Computed values

crystal  symmetry  system  functional  remark  result
NbMo₂Cu  P4/mmm, tetragonal  -  PBEsol  -  directionally averaged resistivity–mean free path product 6.926 10⁻¹⁶ Ω m²; bulk resistivity × MFP, basal plane 6.956 10⁻¹⁶ Ω m²; (ρλ)_c 6.867 10⁻¹⁶ Ω m²; Voigt-Reuss-Hill Poisson ratio ν_VRH 0.416
LiNi₂Sb  Fm-3m, cubic  -  r2SCAN  -  minimum optical phonon frequency ω_min at the Γ point (imaginary modes negative) 141.5 1/cm
B19 WIr  Pmma  -0.75% biaxial strain in the (010) plane  HSE06  without LO-TO splitting  ω_max(Γ) 197 1/cm
GaAl₅PAs₅  P3m1, trigonal  +2.4% biaxial strain in the (0001) plane, other dimensions held  r2SCAN  -  minimum optical phonon frequency ω_min at the Γ point (imaginary modes negative) 45.72 1/cm; direction-averaged optical dielectric constant 8.717; long-wavelength refractive index n∞ averaged over polarisation directions 2.953